{"formula": "ordered Mg₀.₅Hg₀.₅Te", "sg": "R3m, rhombohedral", "case": "(11-20) surface", "xc": "r2SCAN+rVV10", "EA (semi-local DFT) [eV]": 4.59, "ionisation potential from a semi-local functional [eV]": 5.33}
{"formula": "MgCdSe2", "sg": "Pmn21", "case": "(010) surface", "xc": "r2SCAN+rVV10", "EA (semi-local DFT) [eV]": 4.38, "ionisation potential from a semi-local functional [eV]": 6.30}
{"formula": "CdCu₂GeSeTe₃", "sg": "Cm, monoclinic", "case": "(001) surface", "xc": "r2SCAN+rVV10", "EA (semi-local DFT) [eV]": 4.40, "ionisation potential from a semi-local functional [eV]": 4.64}
{"formula": "GdBN2", "sg": "R-3c", "case": "(01-12) surface", "xc": "r2SCAN+rVV10", "remark": "about 1.5 eV more on a face of like energy", "EA (semi-local DFT) [eV]": 1.01, "ionisation potential from a semi-local functional [eV]": 3.59}